Simulation summary

gaseous GaH2(OiPr), name: dihydrido(isopropoxo)gallium / binary-encounter-Bethe (BEB) theory on G0W0 levels//ωB97X-D3(BJ) (remark: not checked against measurements) / electron-impact ionization rate constant (Maxwellian EEDF, Te = 2 eV) 2.5e-16 m³/s / electron-impact ionization rate constant (Maxwellian EEDF, Te = 3 eV) 2.4e-15 m³/s / electron-impact ionization rate constant (Maxwellian EEDF, Te = 5 eV) 1.7e-14 m³/s / electron-impact ionization rate constant (Maxwellian EEDF, Te = 10 eV) 9.4e-14 m³/s
gaseous ZnEt(OH), name: ethyl(hydroxo)zinc / binary-encounter-Bethe (BEB) theory on G0W0 levels//ωB97X-D3(BJ) (remark: not checked against measurements) / electron-impact ionization rate constant (Maxwellian EEDF, Te = 2 eV) 2.1e-16 m³/s / electron-impact ionization rate constant (Maxwellian EEDF, Te = 3 eV) 1.9e-15 m³/s / electron-impact ionization rate constant (Maxwellian EEDF, Te = 5 eV) 1.3e-14 m³/s / electron-impact ionization rate constant (Maxwellian EEDF, Te = 10 eV) 7e-14 m³/s
gaseous LaCl2(OEt), name: dichloro(ethoxo)lanthanum / binary-encounter-Bethe (BEB) theory on G0W0 levels//ωB97X-D3(BJ) (remark: not checked against measurements) / electron-impact ionization rate constant (Maxwellian EEDF, Te = 2 eV) 5.2e-16 m³/s / electron-impact ionization rate constant (Maxwellian EEDF, Te = 3 eV) 4.5e-15 m³/s / electron-impact ionization rate constant (Maxwellian EEDF, Te = 5 eV) 2.9e-14 m³/s / electron-impact ionization rate constant (Maxwellian EEDF, Te = 10 eV) 1.5e-13 m³/s
gaseous AsS, name: arsenic monosulfide / binary-encounter-Bethe (BEB) theory on G0W0 levels//ωB97X-D3(BJ) (remark: not checked against measurements) / electron-impact ionization rate constant (Maxwellian EEDF, Te = 2 eV) 5.5e-16 m³/s / electron-impact ionization rate constant (Maxwellian EEDF, Te = 3 eV) 3.4e-15 m³/s / electron-impact ionization rate constant (Maxwellian EEDF, Te = 5 eV) 1.8e-14 m³/s / electron-impact ionization rate constant (Maxwellian EEDF, Te = 10 eV) 7.5e-14 m³/s
gaseous Si(NMe2)(OEt), name: (dimethylamido)(ethoxo)silicon / binary-encounter-Bethe (BEB) theory on G0W0 levels//ωB97X-D3(BJ) (remark: not checked against measurements) / electron-impact ionization rate constant (Maxwellian EEDF, Te = 2 eV) 6.4e-16 m³/s / electron-impact ionization rate constant (Maxwellian EEDF, Te = 3 eV) 4.6e-15 m³/s / electron-impact ionization rate constant (Maxwellian EEDF, Te = 5 eV) 2.7e-14 m³/s / electron-impact ionization rate constant (Maxwellian EEDF, Te = 10 eV) 1.4e-13 m³/s
gaseous VOCl3, name: trichlorooxovanadium / binary-encounter-Bethe (BEB) theory on G0W0 levels//ωB97X-D3(BJ) (remark: not checked against measurements) / electron-impact ionization rate constant (Maxwellian EEDF, Te = 2 eV) 1.8e-16 m³/s / electron-impact ionization rate constant (Maxwellian EEDF, Te = 3 eV) 2e-15 m³/s / electron-impact ionization rate constant (Maxwellian EEDF, Te = 5 eV) 1.6e-14 m³/s / electron-impact ionization rate constant (Maxwellian EEDF, Te = 10 eV) 9.3e-14 m³/s
gaseous RhCl2Br, name: bromodichlororhodium / binary-encounter-Bethe (BEB) theory on G0W0 levels//ωB97X-D3(BJ) (remark: not checked against measurements; a ground state's spin is unsure) / electron-impact ionization rate constant (Maxwellian EEDF, Te = 2 eV) 4.5e-16 m³/s / electron-impact ionization rate constant (Maxwellian EEDF, Te = 3 eV) 3.8e-15 m³/s / electron-impact ionization rate constant (Maxwellian EEDF, Te = 5 eV) 2.5e-14 m³/s / electron-impact ionization rate constant (Maxwellian EEDF, Te = 10 eV) 1.2e-13 m³/s
gaseous NiI, name: nickel monoiodide / binary-encounter-Bethe (BEB) theory on Hartree-Fock orbitals with an ωB97M-V threshold (remark: not checked against measurements; its ionization threshold is unsure) / electron-impact ionization rate constant (Maxwellian EEDF, Te = 2 eV) 7.6e-16 m³/s / electron-impact ionization rate constant (Maxwellian EEDF, Te = 3 eV) 4.5e-15 m³/s
gaseous MoCp2Br, name: bromobis(cyclopentadienyl)molybdenum / binary-encounter-Bethe (BEB) theory on Hartree-Fock orbitals with an ωB97M-V threshold (remark: not checked against measurements; its ionization threshold is unsure) / electron-impact ionization rate constant (Maxwellian EEDF, Te = 2 eV) 1.8e-15 m³/s
gaseous Cr(CO)5(NCMe), name: (acetonitrile)pentacarbonylchromium / binary-encounter-Bethe (BEB) theory on G0W0 levels//ωB97X-D3(BJ) (remark: not checked against measurements) / electron-impact ionization rate constant (Maxwellian EEDF, Te = 2 eV) 1.1e-15 m³/s / electron-impact ionization rate constant (Maxwellian EEDF, Te = 3 eV) 6.2e-15 m³/s / electron-impact ionization rate constant (Maxwellian EEDF, Te = 5 eV) 3.3e-14 m³/s / electron-impact ionization rate constant (Maxwellian EEDF, Te = 10 eV) 1.7e-13 m³/s
gaseous GeBr, name: bromogermylidyne radical / binary-encounter-Bethe (BEB) theory on G0W0 levels//ωB97X-D3(BJ) (remark: not checked against measurements) / electron-impact ionization rate constant (Maxwellian EEDF, Te = 2 eV) 7.7e-16 m³/s / electron-impact ionization rate constant (Maxwellian EEDF, Te = 3 eV) 4.4e-15 m³/s / electron-impact ionization rate constant (Maxwellian EEDF, Te = 5 eV) 2.1e-14 m³/s / electron-impact ionization rate constant (Maxwellian EEDF, Te = 10 eV) 8.4e-14 m³/s
gaseous TaH3, name: tantalum trihydride / binary-encounter-Bethe (BEB) theory on Hartree-Fock orbitals with an ωB97M-V threshold (remark: not checked against measurements) / electron-impact ionization rate constant (Maxwellian EEDF, Te = 2 eV) 4.2e-16 m³/s / electron-impact ionization rate constant (Maxwellian EEDF, Te = 3 eV) 2.8e-15 m³/s / electron-impact ionization rate constant (Maxwellian EEDF, Te = 5 eV) 1.5e-14 m³/s